DFT results

Calculations on an oxygen–hafnium divacancy (VO–VHf) in monoclinic HfO₂ (charge -2, on the O site with 3 Hf at 2.04 to 2.14 Å, atom: Hf with 7 O at 2.00 to 2.34 Å, 3.3 Å from the defect) with PBEsol ΔSCF on r²SCAN geometries (remark: such values missed their lab check, which had only other elements; the frozen core may make Hf's shifts 10 to 20% too large) yield a Hf 4f binding energy shift with respect to the pristine bulk of -0.76 eV.
With PBEsol ΔSCF on r²SCAN geometries, we obtain for a hydrogen interstitial defect (Hᵢ) in ordered Hf₀.₅Zr₀.₅O₂ (Pc, no. 7) (polar orthorhombic phase, Hf and Zr in alternate (001) planes, charge +1, atom: Hf with 7 O at 2.08 to 2.19 Å and 1 H at 2.46 Å, 2.5 Å from the defect) (remark: such values missed their lab check, which had only other elements; the frozen core may make Hf's shifts 10 to 20% too large) a Hf 4f binding energy shift with respect to the pristine bulk of 0.23 eV.
Calculations on a silicon–oxygen divacancy (VSi–VO) in Hf1 O4 Si1 (I4₁/amd, no. 141) (charge -2, atom: Hf with 8 O at 1.99 to 2.69 Å, 2.6 Å from the defect) with PBEsol ΔSCF on r²SCAN geometries (remark: such values missed their lab check, which had only other elements; the frozen core may make Hf's shifts 10 to 20% too large) yield a Hf 4f binding energy shift with respect to the pristine bulk of -1.49 eV.